Calculated properties

compound, space group, theory, formation energy [eV/atom], measured
InCl, R3m, r²SCAN+rVV10, -0.88, "InCl (cubic, P213): formation enthalpy -186.2 kJ/mol (298 K)"